Calculated properties

Q: What does DFT-r2SCAN give for an O atom (bonded to 1 In, 1 Ga and 1 Zn at 1.85 to 2.04 Å) in low-density amorphous InGaZnO4 (4.75 g/cm³) (defect-free, quenched sample 4) (remark: such values missed their lab check; a learned potential made the glass)?
A: The electric quadrupole coupling constant C_Q of the O-17 nucleus is 3.20 MHz and the quadrupole asymmetry parameter η is 0.60.